Simulation summary

r²SCAN+U gives PbVO3 (space group P4mm) a hole mass (in the ab plane) of 4.6 m_e.
HSE06 predicts that RbAm(CO3)2 (space group C2/c) has a calculated least direct gap of 3.34 eV.
r²SCAN predicts that La2YGa4 (space group Immm) has a reflectance (450 nm) of 47 %, a reflectance (550 nm) of 49 %, a reflectance (633 nm) of 49 % and a reflectance (650 nm) of 49 %.
r²SCAN+rVV10 predicts that SnTeSe (space group Pnma) has a resistivity times mean free path along worst axis of 564 ×10⁻¹⁶ Ω m².